Formula & Symmetry & Functional & Remark & net magnetic moment μ [Bohr magnetons per atom] \\
\hline
ScP$_{3}$O$_{9}$ & P$\bar{6}$c2, No. 188 & r2SCAN0 & - & 0.0 \\
SrTiGe (strontium titanium germanide) & P4/nmm, No. 129 & DFT (PBE) & - & 0.0 \\
LiMnCrO$_{4}$ (lithium manganese chromium oxide) & Imma, No. 74 & DFT (PBE) & - & 0.0 \\
red lead (Pb$_{3}$O$_{4}$) & - & r2SCAN meta-GGA & - & 0.0 \\
Cr$_{2}$CCl$_{2}$ & P$\bar{3}$m1, No. 164 & r2SCAN+U & - & 0.0 \\
TbAgS$_{2}$ (terbium silver sulfide) & P$\bar{4}$2$_{1}$m, No. 113 & r2SCAN meta-GGA & 4f moments left out & 0.0 \\
Tl3Cd2AsI4 & P-4m2 & r2SCAN+rVV10 & - & 0.0 \\
O$_{2}$H$_{5}$Br & Pm, No. 6 & optB86b-vdW & - & 0.0 \\
MoPdP$_{8}$ (molybdenum palladium phosphide) & P$\bar{3}$1c, No. 163 & r2SCAN meta-GGA & - & 0.0 \\
RuIrGaGe$_{2}$ (ruthenium iridium gallium germanide) & P$\bar{4}$c2, No. 116 & r2SCAN meta-GGA & - & 0.0 \\
UPtSb & Imm2 & DFT (PBE) & - & 0.0 \\
Be$_{2}$PN$_{3}$ & Cmc2$_{1}$, No. 36 & HSE06 hybrid DFT & - & 0.0 \\